Simulation summary

BLYP run on VS2, sheet finished: total magnetic moment per atom = 0.32 μB/atom
revPBE run on ordered ZnS₀.₂₅Se₀.₅Te₀.₂₅ [P3m1], biaxially strained by +2.4% in the (0001) plane, cell otherwise fixed finished: conduction-band effective mass = 0.11 m0
rVV10 run on Pb₂SiN₂Cl₂ [C2/m] finished: computed bandgap = 2.42 eV
DFT (PBE) run on ordered InAl₀.₅Ga₀.₅MgO₄ [Pm], uniaxial strain ε = +3% along [001] finished: a-axis lattice constant = 5.774 Å, b lattice parameter = 3.316 Å, unit-cell edge length c = 8.972 Å, ρ_calc = 4.997 g/cm^3, avg. NN distance rNN = 1.990 Å, minimum first-shell coordination distance d_min of In = 2.208 Å
DFT (PBEsol) run on FePtPdNi [Pmmm], biaxially strained by -4.5% in the (010) plane finished: a-axis lattice constant = 3.457 Å, b lattice parameter = 3.983 Å, unit-cell edge length c = 3.635 Å, ρ_calc = 13.80 g/cm^3, avg. NN distance rNN = 2.508 Å, minimum first-shell coordination distance d_min of Pt = 2.508 Å
HSE06@PBE run on Ge₂NCl, two-dimensional structure, ε_biax = -1% in plane finished: ionization potential = 4.99 eV
r2SCAN meta-GGA run on rocksalt InSe [Fm3̄m] finished: V/N = 25.2 Å^3/atom
DFT (PBEsol) run on BiCoO₃ [R3c], biaxially strained by +1% in the (0001) plane finished: strain along the (0001) plane normal = -1.069 %